Formula	Symmetry	System	Functional	Remark	Hall carrier concentration n_H at 295 K (from the magnitude of the mean R_H) [×10²² cm⁻³]	Hall mobility at 295 K divided by the mean free path in nm [cm² V⁻¹ s⁻¹]
γ-titanium monoaluminide	P4/mmm, #123	r2SCAN-relaxed structure	HSE06 + Boltzmann transport with a constant mean free path	the same calculation in r2SCAN missed its lab check	18.7	0.346
WGe2	Pnma	r2SCAN structure, axes b < a < c	HSE06 + Boltzmann transport with a constant mean free path	the same calculation in r2SCAN missed its lab check	0.599	1.08
Zr9Ni11	I4/m	r2SCAN structure	r²SCAN + SOC + Boltzmann transport with a constant mean free path	the same calculation in r2SCAN missed its lab check	1.23	1.96
PdSc₂	Fd3̄m, #227	r2SCAN-relaxed structure	r²SCAN + Boltzmann transport with a constant mean free path	this method missed its lab check; it has a gap, or nearly one, in some functional, so may be no metal; the bands' parts of the mean Hall coefficient nearly cancel, so unequal scattering could change even its sign	3.77	0.262